First-principles data

Within rev-vdW-DF2//r²SCAN+rVV10, adsorption of Fe(acac)3 on hydroxylated α-Al2O3(0001) carrying 15.3 bridging OH per nm² (coverage 0.73 per nm², intact) (remark: not checked against measurements) is found to have a binding energy to the surface (negative if bound) of -1.15 eV.